PBE predicts that intermetallic Na3Li3Bi2 (11-20) (space group P-6m2) (10.4 Å thick film) has a nearest-neighbor distance averaged over all atoms of 2.951 angstrom, an extent of the slab's atomic coordinates along the surface normal of 8.882 angstrom and a minimum distance between any two atoms of 2.762 angstrom.
PBE predicts that a film with its surfaces parallel to the (11-20) planes of Bi (thickness ≈ 12 Å, Sn substituted for the outermost Bi) has a nearest-neighbor distance averaged over all atoms of 3.024 angstrom, a thickness between the outermost atoms of 8.712 angstrom and a first-neighbor distance from a substitutional site to the film's host atoms of 3.012 angstrom.
PBEsol gives a film with its surfaces parallel to the (100) planes of intermetallic TaW (thickness ≈ 8 Å, Ti substituted for the outermost Ta) a nearest-neighbor distance averaged over all atoms of 2.663 angstrom, a thickness between the outermost atoms of 6.229 angstrom and a first-neighbor distance from a substitutional site to the film's host atoms of 2.699 angstrom.
PBE+D3(BJ) predicts that a free-standing 2D crystal of vanadium platinum selenide VPt2Se6 (space group C2/m) (1 monolayer) (remark: doubtful: the cell's symmetry or starting geometry may have kept it from a lower structure) has a nearest-neighbor distance averaged over all atoms of 2.514 angstrom and a thickness between the outermost atoms of 2.956 angstrom.